First-principles data

Q: What does PBE+D3(BJ) give for TiS3 (P21/m)?
A: The calculated minimum direct band gap is 0.300 eV.
Experiment gives TiS3 (P21/m) a band gap of 1.3 eV.

Q: What does SevenNet-0+D3(BJ) (machine-learned potential) give for an arsenic-on-sulfur substitution (AsS) (site 5 of 6) in ordered Sb₂S₁.₅Se₁.₅ (Pm, No. 6) (1-in-12 replacement)?
A: The substitution energy is 1.09 eV.